First-principles data

## gas-phase abstraction reaction of HfF4 with GeH3 to give HfF3 and GeH3F
transition-state theory with Eckart tunneling on PBE0-D3(BJ)//ωB97X-D3(BJ) results
remark: not checked against measurements; strong spin-orbit coupling is left out
log10 of the rate constant in cm³ molecule⁻¹ s⁻¹ (100 °C, high-pressure limit): -26.9
log10 of the rate constant in cm³ molecule⁻¹ s⁻¹ (200 °C, high-pressure limit): -23.2
log10 of the rate constant in cm³ molecule⁻¹ s⁻¹ (300 °C, high-pressure limit): -21.2
log10 of the rate constant in cm³ molecule⁻¹ s⁻¹ (400 °C, high-pressure limit): -19.8

## 3C-SiC (F-43m) with V on 6.25% of the Si sites (3.0×10²¹ cm⁻³), periodic array of neutral dopants, at the undoped r2SCAN lattice, site symmetry -42m, no spin-orbit coupling
HSE06 on r²SCAN geometries results
remark: not checked against measurements; another form is close in energy, and other methods may prefer it
mean energy of the minority-spin V d level in the conduction band (above the valence band edge): 4.21 eV
bottom of the minority-spin V d level in the conduction band (above the valence band edge): 3.20 eV
top of the minority-spin V d level in the conduction band (above the valence band edge): 5.42 eV
filling of the minority-spin V d level in the conduction band: 0.0 %
share on V of the minority-spin V d level in the conduction band: 61 %

## clean GaAs(111)A-2×2, reaction PH2C(CH3)3(g) → PHC(CH3)3* + H* (dissociative adsorption; PHC(CH3)3 goes to the Ga atom and H to the As atom) at two bonded surface atoms (bare Ga and bare As), 1.66 nm² cell
RPBE//r²SCAN+rVV10 results
remark: r2SCAN+rVV10 missed its lab check on barriers
activation barrier (from the adsorbed state): 1.40 eV
transition-state energy (relative to the separated reactants): 1.32 eV
reverse barrier: 0.87 eV

## cubic CoSi2 (cobalt disilicide) (Fm-3m, no. 225), vacancy-mediated iridium diffusion, substitutional on the Co site, paired with V_Co
optB86b-vdW on r²SCAN geometries results
remark: not checked against measurements; an upper bound; activation energies built on it missed their lab check
migration barrier (in all three dimensions): 2.29 eV
top of the highest hop in which the guest moves (above the lowest guest-vacancy pair): 1.72 eV

## B1 magnesium monoxide, pair made of sodium at the magnesium position and a magnesium monovacancy (Na_Mg–V_Mg), charge 0, spin 3/2, about Cs symmetry, nucleus: O with 6 Mg at 2.07 to 2.14 Å, 5.83 Å from the atom with the most spin
HSE06 results
principal ¹⁷O hyperfine value (smallest in size): 1.12 MHz
principal ¹⁷O hyperfine value (middle in size): 1.14 MHz
principal ¹⁷O hyperfine value (largest in size): -4.79 MHz
core-polarization part of the isotropic ¹⁷O hyperfine coupling: 1.58 MHz

## hydroxylated h-La2O3(0001) with 10.0 OH/nm², reaction O-H* + O-Ta(NMe2)4* → (O)2Ta(NMe2)3* + HNMe2 (later ligand exchange; following O-H* + Ta(NMe2)5 → O-Ta(NMe2)4* + HNMe2; the grafted Ta is bonded to one O of the surface), 1.20 nm² surface cell
r²SCAN+rVV10 results
remark: this method missed its lab check on barriers
activation barrier: 0.28 eV
reverse barrier (from an intermediate): 0.22 eV

## 6-layer stack of BN in Ab Bc Ca Ab Ca Bc stacking, site letters run upward through the stack, cations lowercase and anions uppercase
HSE06 on r²SCAN+rVV10 geometries results
remark: not checked against measurements
calculated band gap: 5.35 eV

## solution-phase equilibrium [Ru(C2H3O2)2(H2O)4]⁺ ⇄ [Ru(C2H3O2)2(OH)(H2O)3] + H⁺ (solvent: water), ligand, in any protonation state: acetate
PBE0-D3(BJ)/SMD//B3LYP-D4 with 12 explicit outer waters results
remark: the same calculation in ωB97M-V/SMD missed its lab check; the method's mean absolute error on like measurements is 2.2 log units
pKa at 25 °C: 2.6

## GaN (wurtzite), Fe content 16.7% of cation sites, zero stress, one Ga40Fe8N48 special quasirandom structure (SQS)
r²SCAN results
remark: not checked against measurements; an electronic state is unsure
longitudinal sound speed along c at open circuit: 7.95 km/s

## tetragonal P42/nmc Hf0.5Zr0.5O2 with Pr substituting 6.25% of the cation sites and charge-compensating vacancies on 1.56% of the O sites, zero stress, one Hf15Zr15Pr2O63 special quasirandom structure (SQS)
r²SCAN+rVV10 results
remark: the tetragonal cell is distorted, and is tetragonal only on average
effective coordination number of O: 3.3
mean bond length of O: 2.151 Å

## gaseous AsOF, name: fluorooxoarsenic
binary-encounter-Bethe (BEB) theory on G0W0 levels//ωB97X-D3(BJ) results
remark: not checked against measurements
total electron-impact ionization cross section at 100 eV: 5.90 Å²
total electron-impact ionization cross section at 200 eV: 5.04 Å²
total electron-impact ionization cross section at 500 eV: 3.14 Å²
total electron-impact ionization cross section at 1000 eV: 1.95 Å²

## free-standing HfO2 slab (parent phase: polar orthorhombic Pca21, orientation: (111), cation layers: 6), P along c, adsorption of 1 OH⁻ on the P+ surface and 1 H⁺ on the P− surface per 45 Å²
r²SCAN on r²SCAN+rVV10 geometries results
remark: not checked against measurements; sensitive to the arrangement of H
vacuum level at the polarization's positive face minus that at its negative face: 0.56 eV

## α-quartz SiO2(10-10) covered with vicinal silanols at a density of 7.6 nm⁻², band of the antisymmetric Si-C stretch of CH3 bonded to Si (mixed with the rock of CH3 bonded to Si; one mode per cell) at the reacting site after the step O-H* + SiMe3(NMe2) → O-SiMe3* + HNMe2, cell area 1.3 nm²
PBEsol results
remark: the product may have lower forms
mean length of the stretching bonds: 1.858 Å

## β-Si3N4(0001) with surface densities of 6.0 nm⁻² for NH2 and 6.0 nm⁻² for NH, band of the free N-H stretch of weakly hydrogen-bonded NH2 bonded to Si (one mode per cell) at the reacting site before the step N-HfCl2(NH2)* + NH3 → N-HfCl(NH2)2* + HCl (earlier: HfCl4 binds at N-H and loses Cl as HCl, then NH3 replaces the grafted group's Cl with NH2, releasing HCl), cell area 1.5 nm²
r²SCAN+rVV10 results
remark: not checked against measurements
infrared intensity (per cell, field normal to the surface): 1.0 km/mol

## GeTe (R3m), polar rhombohedral structure, in uniaxial strain normal to (0001), lateral lattice held
r²SCAN results
volume change (at 1.2% tensile strain): 1.2 %
volume change (at 3% tensile strain): 3.0 %
volume change (at 6% tensile strain): 6.0 %
volume change (at 9% tensile strain): 9.0 %
volume change (at 12% tensile strain): 12.0 %
volume change (at 13.5% tensile strain): 13.5 %

## P interfacial diffusion along the coincidence boundary between Rh(111) and 3C-SiC(111) terminated by Si, 4:3 heterointerface supercell, azimuthal angle 30°, misfit strain of 0.7% and 0.7% accommodated in SiC
RPBE results
remark: the same calculation in r2SCAN missed its lab check; an idealized interface
energy of the substitutional P above the most stable state of P there: 0.00 eV
energy of the pair of substitutional P and a vacancy on Rh sites above the most stable state of P there: 1.07 eV
energy of the P interstitial or interstitialcy above the most stable state of P there: 0.61 eV